Calculated properties

orthorhombic CaY2O4 [Pnma]
functional: HSE06 with spin-orbit coupling
excess of the least direct gap over the band gap by HSE06 with spin-orbit coupling: 0.00 eV
narrowing of HSE06's band gap by spin-orbit coupling: 0.00 eV

tetragonal In2GeSe [I-42d]
functional: HSE06 with spin-orbit coupling
excess of the least direct gap over the band gap by HSE06 with spin-orbit coupling: 0.00 eV
narrowing of HSE06's band gap by spin-orbit coupling: 0.10 eV

tetragonal AgAlSnS4 [I-4]
functional: HSE06 with spin-orbit coupling
excess of the least direct gap over the band gap by HSE06 with spin-orbit coupling: 0.11 eV
narrowing of HSE06's band gap by spin-orbit coupling: 0.01 eV

tetragonal Cd2SnSiAs4 [I-4]
functional: HSE06 with spin-orbit coupling
excess of the least direct gap over the band gap by HSE06 with spin-orbit coupling: 0.00 eV
narrowing of HSE06's band gap by spin-orbit coupling: 0.08 eV

trigonal CaZn2Sb2 [P-3m1]
functional: HSE06 with spin-orbit coupling
excess of the least direct gap over the band gap by HSE06 with spin-orbit coupling: 0.00 eV
narrowing of HSE06's band gap by spin-orbit coupling: 0.25 eV

tetragonal PdO [P42/mmc]
functional: HSE06 with spin-orbit coupling
excess of the least direct gap over the band gap by HSE06 with spin-orbit coupling: 0.00 eV
narrowing of HSE06's band gap by spin-orbit coupling: 0.06 eV

Tl2GeAs2S6 [P-3]
functional: HSE06 with spin-orbit coupling
excess of the least direct gap over the band gap by HSE06 with spin-orbit coupling: 0.14 eV
narrowing of HSE06's band gap by spin-orbit coupling: 0.02 eV

Cu3PS4 [Pmn21]
functional: HSE06 with spin-orbit coupling
excess of the least direct gap over the band gap by HSE06 with spin-orbit coupling: 0.10 eV
narrowing of HSE06's band gap by spin-orbit coupling: 0.00 eV